LAK on r2SCAN geometries predicts that an In atom (bonded to 6 O; 2.73 Å from the defect) at interstitial H (charge -1; as H on metal; nearest metals Ga at 1.7 Å, In at 2.0 Å, In at 2.7 Å, Ga at 3.1 Å and Ga at 3.1 Å) in a-InGaZnO$_{4}$ model prepared by cooling at 270 K/ps (remark: such values missed their lab check, which had only other elements; a learned potential made the glass; usually not the lowest form at this charge) has a ¹¹⁵In quadrupolar coupling constant C_Q of 151 MHz.